DFT results

BeF₃Na [#4] / r²SCAN+rVV10 / static permittivity: 6.0
BBiF₆ [#1] / DFT (r2SCAN) / static permittivity: 13.5
Be3B2C4N4 [C2] / r²SCAN+rVV10 / static permittivity: 8.6
AgScTe₂ [#166] / r²SCAN+rVV10 / static permittivity: 28.2
Pt2P3S [P-1] / DFT (r2SCAN) / static permittivity: 15.4
PbHgP2Se6 [P-1] / DFT (r2SCAN) / static permittivity: 16.7
Na2CdSnS4 [I-42m] / DFT (r2SCAN) / static permittivity: 6.9
Cl₆Na₃Tb [#146] / DFT (r2SCAN) / static permittivity: 6.0
BO₃S₃Sm₃ [#2] / r²SCAN+rVV10 / static permittivity: 14.6
C₂LiLuN₄ [#12] / DFT (r2SCAN) / static permittivity: 13.7
Mg₂N₄SiTh [#121] / DFT (r2SCAN) / static permittivity: 28.2
CaMg2GaN3 [Cm] / DFT (r2SCAN) / static permittivity: 19.5
Li2SeO4·H2O [P21] / DFT (r2SCAN) / static permittivity: 5.1
wurtzite MgTe [P63mc] / r²SCAN+rVV10 / static permittivity: 7.2 [lab value: static permittivity = 6.1 (β, wurtzite)]
full-Heusler AuBa₂Sb / hybrid DFT (HSE06) / static permittivity: 26.6
PbSnS2 [Pmc21] / r²SCAN+rVV10 / static permittivity: 34.0
LiAlF4 [Cmmm] / r²SCAN+rVV10 / static permittivity: 5.8
Na₂SbTl [#225] / hybrid DFT (HSE06) / static permittivity: 237.3
C₃K₂LiN₃S₃ [#33] / DFT (r2SCAN) / static permittivity: 5.3
F₂MgO₅PTa [#64] / DFT (r2SCAN) / static permittivity: 20.8
BeBrN₃ [#13] / r²SCAN+rVV10 / static permittivity: 4.9
Co₉Li₃O₁₈Y₂ [#12] / DFT (r2SCAN) / static permittivity: 11.9
Bi₄MgNb₂O₁₂ [#42] / DFT (r2SCAN) / static permittivity: 33.7
CaZrN2 [R-3m] / DFT (r2SCAN) / static permittivity: 77.4
Al₂BiLaO₆ [#146] / hybrid DFT (HSE06) / static permittivity: 57.9
CKN [#160] / hybrid DFT (HSE06) / static permittivity: 9.5 [lab value: CKN (Fm-3m): static permittivity = 6.15 (298 K, at 2 MHz)]
Li2Cu2ZrS4 [C2/m] / DFT (r2SCAN) / static permittivity: 30.5
AgLi₂Sb [#216] / DFT (r2SCAN) / static permittivity: 28.2
NaAlS2 [I4/mcm] / r²SCAN+rVV10 / static permittivity: 10.2
H₃INNa [#11] / r²SCAN+rVV10 / static permittivity: 5.0
Cs₂O₁₂TeW₃ [#173] / DFT (r2SCAN) / static permittivity: 21.2
AgInS₂ [#166] / r²SCAN+rVV10 / static permittivity: 22.7